DFT results

Fe2RbS3 (Cmcm) by r²SCAN+rVV10 -> formation energy -0.92 eV atom⁻¹
α-BeSO4 by the RPA on formation and cohesion (on r²SCAN's orbitals) -> energy of formation from the elements within the RPA -1.96 eV atom⁻¹, RPA atomization energy per atom 4.59 eV atom⁻¹; vs expt.: formation enthalpy -286 kcal/mol, or -2.067 eV/atom (298 K)
beta-SnSe by G0W0 with spin-orbit coupling -> calculated energy band gap 0.64 eV; vs expt.: SnSe (orthorhombic distorted rocksalt): band gap 0.9 eV
GaScSiO5 (P-1) by DFT-r2SCAN -> theoretical density 4.25 g cm⁻³, ΔE vs. competing phases 63 meV/atom, atomisation energy per atom 6.17 eV atom⁻¹